With DFT-PBE, we obtain for HfZrO4 (space group P-4m2) (-0.8% uniaxial strain along [110]) a length of lattice vector a of 3.595 Å, a c lattice constant of 5.262 Å, a mass density of 8.150 g/cm3, an average nearest-neighbor distance of 2.069 Å, a smallest first-neighbour distance of oxygen of 2.063 Å and a maximum distance from O to its first-shell neighbors of 2.074 Å.